DFT results

We ran PBE on SnSrLi₂S₄ in I-42m (+2.4% uniaxial strain along [100]) and found that its effective mass of electrons is 0.48 m0.
When ordered InSe₀.₅S₀.₅ in Pnma is calculated with r2SCAN+rVV10, the effective mass of electrons is 0.15 m0.
When an ultrathin sheet of Mo₂W₂Se₃STe₄ (+0.5% biaxial strain in its plane) is calculated with r²SCAN, the effective mass of electrons is 0.46 m0.
We ran LDA on Zr₂As₃PS₁₂ in Pm (+2.25% shear strain between [001] and [010]) and found that its effective mass of electrons is 0.75 m0.
When ordered Ge₀.₅Si₀.₅O₂ in C222₁ is calculated with PBE, the effective mass of electrons is 0.54 m0.
We ran rVV10+U on ordered Hf₀.₇₅Ti₀.₂₅O₂ in I-42m and found that its effective mass of electrons is 3.65 m0.
We ran r²SCAN on TiZrBa₂O₆ in Fm-3m and found that its effective mass of electrons is 0.64 m0.
When VMn₂BiO₇ in Cm (+2% biaxial strain in the (001) plane) is calculated with LAK, the effective mass of electrons is 0.87 m0.
When AlInSc₂O₆ in Cm is calculated with PBE, the effective mass of electrons is 0.40 m0.
We ran PBEsol on NbBiLi₂O₆ in R3 (-0.5% biaxial strain in the (0001) plane) and found that its effective mass of electrons is 0.75 m0.
When TiHfGe₂O₈ in Pm is calculated with PBE (remark: doubtful), the effective mass of electrons is 4.92 m0.
When NaLaZr2O6 in Pmm2 is calculated with PBE, the effective mass of electrons is 1.00 m0.
We ran r²SCAN on lanthanum scandate in C2/m (-1% biaxial strain in the (100) plane) and found that its effective mass of electrons is 1.03 m0.
When Mg₃SeTe₂ in Imm2 is calculated with PBEsol+D3(BJ), the effective mass of electrons is 0.17 m0.
When CdZn₄MgTe₆ in C2 is calculated with PBE+D3, the effective mass of electrons is 0.10 m0.
When Al₂GaIn₃N₆ in Cm (-2.4% biaxial strain in the (001) plane) is calculated with PBEsol, the effective mass of electrons is 0.14 m0.
We ran PBEsol on TiWO5 in Pm (+2% biaxial strain in the (001) plane) (remark: doubtful) and found that its effective mass of electrons is 0.75 m0.
We ran PBE+D3(BJ) on MoW₂S₆ in Cm (+2.4% biaxial strain in the (001) plane) (remark: doubtful) and found that its effective mass of electrons is 0.66 m0.
When ordered Zr₀.₅Ti₀.₅O₂ in P-4m2 is calculated with PBE (remark: doubtful), the effective mass of electrons is 1.04 m0.
We ran PBE+D3(BJ) on ordered In₀.₂₅Ga₀.₇₅Te in P3m1 (-0.8% biaxial strain in the (0001) plane) (remark: doubtful: the gap is so narrow that the bands may be inverted) and found that its effective mass of electrons is 0.32 m0.
When hexagonal boron nitride (-1.5% biaxial strain in the (0001) plane) is calculated with non-SCC DFTB+LJ (tight binding), the effective mass of electrons is 0.54 m0.
We ran PBE on InSc₃YN₅ in Cmcm and found that its effective mass of electrons is 0.30 m0.
We ran AM05 on BaPbTi2O6 in Pmm2 (-1.5% biaxial strain in the (100) plane) (remark: doubtful: it relaxed to a cell whose proportions differ from the given one's by over 8%) and found that its effective mass of electrons is 0.68 m0.
We ran PBE+D4 on CaO2 in I4/mmm and found that its effective mass of electrons is 1.37 m0.
We ran revTPSS on a sheet of Ga2SeS and found that its effective mass of electrons is 0.20 m0.
When BaSeS in Cc is calculated with LDA, the effective mass of electrons is 0.25 m0.
When an ultrathin sheet of SbNbC₂ (+1.2% uniaxial strain in its plane, at right angles to a shortest lattice vector) is calculated with PBEsol, the effective mass of electrons is 0.28 m0.
When CdCs₂Se₂O₆ in R-3m is calculated with revTPSS, the effective mass of electrons is 0.64 m0.
We ran PBEsol on Al4PSb3 in Pmm2 and found that its effective mass of electrons is 0.21 m0.
When ordered AlSe₀.₇₅S₀.₂₅ in P3m1 (+3% biaxial strain in the (0001) plane) is calculated with revPBE+D3(BJ), the effective mass of electrons is 0.68 m0.
We ran PBEsol on BiGaO₄ in P3₁21 and found that its effective mass of electrons is 0.40 m0.
We ran LDA on t-lanthanum vanadate (+3% biaxial strain in the (100) plane) and found that its effective mass of electrons is 1.08 m0.